{"formula": "MnP-type RhSb", "xc": "r²SCAN+rVV10", "E_form [eV per atom]": -0.53}
{"formula": "RaMn2N2", "sg": "P-3m1", "xc": "r2SCAN", "computed bandgap [eV]": 0.00}
{"formula": "FeCoGe2", "sg": "P21", "xc": "r2SCAN", "volume per atom [Å3/atom]": 12.5}
{"formula": "CaAuGaO4", "sg": "P21/c", "xc": "r2SCAN", "E_form [eV per atom]": -1.81}
{"formula": "Zn2SiO3Se", "sg": "I4/mmm", "xc": "r²SCAN+rVV10", "volume per atom [Å3/atom]": 16.1}
{"formula": "beryllium diboride (BeB2)", "sg": "Cmcm", "xc": "r2SCAN", "net magnetic moment μ [μ_B/atom]": 0.00}
{"formula": "RuAl2Sn4", "sg": "C2", "xc": "r2SCAN", "theoretical density [g/cm³]": 5.77, "energy above the lowest-energy combination of other phases [meV per atom]": 80, "energy of cohesion [eV per atom]": 4.04, "density of states at the Fermi level [per eV per atom]": 0.16}
{"formula": "Zn3Fe2GeS8", "sg": "Pc", "case": "(110) face", "xc": "r2SCAN", "E_surf [J m⁻²]": 0.51}